Simulation summary

Within ωB97M-V//ωB97X-D3(BJ), the gas-phase ion-pair formation e⁻ + Mo(EtCp)(CO)2(NO) → Mo(EtCp)(CO)2⁺ (rearranged) + NO⁻ + e⁻ (remark: not checked against measurements; far from the other functionals; a ground state's spin is unsure) is found to have a thermochemical threshold energy at 0 K of 9.54 eV.

Within r2SCAN+rVV10, a 6-atom Nb cluster on Cu(111) (lowest flat-lying form) is found to have a shortest Nb-Nb distance within the cluster of 2.35 Å, a shortest distance to a surface Cu atom of 2.57 Å, a net Bader charge on the cluster of 1.94 e, a net Hirshfeld spin moment on the cluster of 0.0 μB and an adhesion energy against the free cluster frozen in this shape (positive if bound) of 13.57 eV.

Within HSE06 on r2SCAN geometries, an O atom (bonded to 2 Ga and 1 Zn at 1.87 to 1.99 Å) in low-density non-crystalline InGaZnO4 (mass density 5.53 g/cm³) (non-defective cell, melt-quench realization 8) (remark: such values missed their lab check; a learned potential made the glass; the sign means little, as η is near 1) is found to have a quadrupole coupling C_Q of ¹⁷O of 4.54 MHz.

An F atom (bonded to P of the surface) of reacted F2 (split into F (on P) and F (on In)) on clean InP(110) surface (areal coverage of 0.68 per square nanometer) was studied in r2SCAN ΔSCF on r2SCAN+rVV10 geometries (remark: not checked against measurements; other products may be lower), where its core-level F 1s binding-energy shift (relative to F bonded to F in gaseous F2) equals -5.93 eV, its initial-state part of the F 1s shift (relative to F bonded to F in gaseous F2) equals -2.30 eV and its final-state (screening) part of the F 1s shift (relative to F bonded to F in gaseous F2) equals -3.63 eV.

Within HSE06 (relaxed in HSE06), Cl on O's site in amorphous In-Ga oxide (In:Ga = 1:5) (at an O site originally bonded to Ga at 1.84 Å, Ga at 1.84 Å, Ga at 1.92 Å, Fermi level at the conduction band minimum, against ½Cl2 and ½O2) (remark: a learned potential made the glass; not checked against measurements; one site in one model; includes a lasting rearrangement of the glass) is found to have a formation energy (charge +1) of 2.93 eV and a formation energy (charge -1) of 2.75 eV.

Within HSE06-D3(BJ)//r2SCAN+rVV10, the reaction Si-H* + Ru(EtCp)2 → Si-Ru(EtCp)* + EtCpH (Ru(EtCp)2 = bis(ethylcyclopentadienyl)ruthenium) at a full inhibitor layer of (dimethylamino)trimethylsilane (bound by SiMe3(NMe2) + H* → SiC3H9* + C2H7N; 3.4 per nm²) on OH/H-terminated Si(100)-(2×1) (one of each per dimer, all OH on the same side of the dimer row) (1.18 nm² supercell) (remark: not checked against measurements; crowded by its periodic images; from a constrained structure, not a true saddle) is found to have an activation barrier (from the adsorbed state) of 7.76 eV.

Within harmonic transition-state theory on optB88-vdW//rev-vdW-DF2, the reaction Ti(NH3)I* → Ti(NH3)* + I* on N/Ti-terminated TiN(100) (remark: the same calculation in rev-vdW-DF2 missed its lab check on barriers) is found to have a log10 of the forward rate constant in s⁻¹ (200 °C) of 2.4, a log10 of the forward rate constant in s⁻¹ (300 °C) of 4.4 and a log10 of the forward rate constant in s⁻¹ (400 °C) of 5.8.

Within harmonic transition-state theory on rev-vdW-DF2, Al(CH3CH(CH2)CH3)2Cl* dissociation to Al(CH3CH(CH2)CH3)Cl* + CH3CH(CH2)CH3* on the Al/Rh termination of RhAl(110) (remark: this method missed its lab check on barriers; an adsorbate has partly split) is found to have a log10 of the forward rate constant in s⁻¹ (200 °C) of 7.1, a log10 of the forward rate constant in s⁻¹ (300 °C) of 8.1 and a log10 of the forward rate constant in s⁻¹ (400 °C) of 8.8.

One H2 molecule in densified a-SiO2 (energetically preferred site in one glass model, centered 2.99 Å from the nearest atom of the unperturbed network, closest approach H–O at 2.69 Å) was studied in r2SCAN+rVV10 (remark: not checked against measurements; the glass is a bond-switching model), where its solution energy (from the free gas, negative if bound) equals -0.15 eV and its zero-point correction to the solution energy equals 0.05 eV.

the gas-phase reaction Hf(NMe2)4(OH2) → Hf(NMe2)4 + H2O was studied in r2SCAN-D4//PBE0-D3(BJ) (remark: not checked against measurements; a species has a lower, rearranged form), where its bond dissociation enthalpy at 298 K equals 31.2 kJ/mol.

a neutral P atom interacting with a neutral Br atom in vacuum (lowest-energy spin-unrestricted solution found) was studied in scalar-relativistic r2SCAN, where its expectation value of S² (1.8 Å apart) equals 2.01 and its expectation value of S² (2 Å apart) equals 2.01.

Within PBEsol + Landauer transport, the Σ13 (431)[-111] symmetric tilt grain boundary in bcc Nb (remark: the same calculation in r2SCAN missed its lab check) is found to have a specific resistance of 0.537 fΩ m², a mean electron reflection probability of 50.4 % and a Landauer conductance per area of 0.9390 ×10¹⁵ S/m².